First-principles data

r²SCAN predicts that tetragonal TbCoSi (terbium cobalt silicide) (P4/nmm) has a worst-axis resistivity scaling figure of merit ρ0 × λ of 51.4 ×10⁻¹⁶ Ω m².
r²SCAN gives trigonal intermetallic Zr3Cu4Zn2 (P-3m1) a worst-axis resistivity scaling figure of merit ρ0 × λ of 21.8 ×10⁻¹⁶ Ω m².
r²SCAN predicts that trigonal intermetallic LaScPd2Zn2 (P-3m1) has a worst-axis resistivity scaling figure of merit ρ0 × λ of 18.8 ×10⁻¹⁶ Ω m².
r²SCAN+rVV10 gives monoclinic Cr2Tl3SbSe6 (C2/m) a worst-axis resistivity scaling figure of merit ρ0 × λ of 479 ×10⁻¹⁶ Ω m² and a current spin polarization of 100 %.
r²SCAN gives orthorhombic intermetallic MgCu5Au7 (Imm2) a worst-axis resistivity scaling figure of merit ρ0 × λ of 13.2 ×10⁻¹⁶ Ω m².
r²SCAN predicts that monoclinic intermetallic NiCu3Ga2 (C2/m) has a worst-axis resistivity scaling figure of merit ρ0 × λ of 12.6 ×10⁻¹⁶ Ω m².
r²SCAN gives hexagonal intermetallic Ba3Zn3Bi (P6_3/m) a worst-axis resistivity scaling figure of merit ρ0 × λ of 423 ×10⁻¹⁶ Ω m².
r²SCAN gives tetragonal intermetallic V5W2Al (I4/mmm) a worst-axis resistivity scaling figure of merit ρ0 × λ of 10.7 ×10⁻¹⁶ Ω m².